Computed values

According to r²SCAN, the (041) PtZn₄ surface [Cm, no. 8] has a surface energy of 1.13 J/m2.
At the r2SCANh level, MgS₂ [Pa-3, no. 205] shows a volume of 18.9 Å³/atom.
According to r²SCAN, NH₄GeBO₄ [Pna2₁, no. 33] has a magnetic moment of 0.00 μB/atom.
At the HSE06 level, bismuthinite (Bi₂S₃) shows a calculated least direct gap of 2.00 eV and a calculated band gap with spin-orbit coupling of 1.46 eV. Experiment gives it a band gap of 1.3 eV (orthorhombic). Experiment gives Bi2S3 (Pnma) a smallest direct gap of 1.7 eV (electrodeposited film).